First-principles data

compound; space group; system; functional; remark; computed band gap [eV]
Cl2 F1 La1; P6₃/mmc; +0.8% biaxial strain in the (0001) plane; HSE06+D3; doubtful: two programs disagree under rev-vdW-DF2; 6.02